Computed values

Within DFT-r2SCAN, the (100) ordered Mn₂Ga₀.₅Al₂.₅ surface (C2/m, No. 12) (11.8 Å film) is found to have a DOS within ~0.2 eV of EF of 0.522 states/eV per atom, a spin polarisation near the Fermi level of -30.17 % and a highest spin magnetic moment among all atomic sites of 4.058 Bohr magnetons.
Within HSE06+D3, a 2D sheet of magnesium lead iodide MgPb₂I₆ (C2/m, No. 12) (1 layer) is found to have a theoretical direct gap Eg,dir of 3.726 eV.
A neutral Ni-on-Mo antisite (next to 6 Mo, 4 Ni and 2 W) in W3Mo3Ni2 (P4mm) (32-atom cell) was studied in DFT-r2SCAN, where its mean radial displacement of the defect's first coordination shell (positive outward) equals -0.059 angstrom and its maximum displacement of a host atom from its unrelaxed position equals 0.094 angstrom.
Ge substituting for Al (next to 6 Al and 8 Ni) in PtNi2CuAl4 (P4mm) (1 in 16) was studied in DFT-r2SCAN, where its DOS within ~0.4 eV of EF equals 0.325 states/eV per atom.
The (100) surface of cesium mercury tin telluride Cs₂HgSnTe₄ (I-42m, No. 121) (9.0 Å film) was studied in DFT-r2SCAN, where its CBM depth below vacuum equals 3.77 eV.
AgCuHgSnS₄ (I-4, No. 82) was studied in DFT-HSE06, where its theoretical max. energy gap near EF equals 0.904 eV and its theoretical energy gap between occupied and unoccupied states equals 0.904 eV.
the yttrium palladium arsenide Y₂PdAs₂ (P6₃mc, No. 186) was studied in DFT-r2SCAN, where its volume equals 22.0 Å³/atom.
Within HISS, the (100) surface of CdHg3ZnSe5 (Imm2) (8.5 Å film) is found to have a VBM depth below vacuum of 6.19 eV.
The (110) surface of In-Ni-Bi compound InNiBi (F-43m, No. 216) (6.7 Å film) was studied in DFT-PBEsol, where its surface energy per unit area equals 0.70 J/m2.
The (100) surface of Nb-Pt compound Nb₄Pt (C2/m, No. 12) (6.6 Å film) was studied in DFT-PBEsol, where its surface energy per unit area equals 3.47 J/m2.
LaRhSiN (P4/nmm, No. 129) was studied in SevenNet-l3i5 (machine-learned potential), where its lowest Γ-point phonon frequency excluding acoustic modes (imaginary reported as negative) equals 31.01 cm⁻¹.
The (0001) surface of Ta-Zn compound TaZn₃ (P6₃/mmc, No. 194) (20.0 Å film) was studied in DFT (LDA), where its work function φ equals 4.56 eV.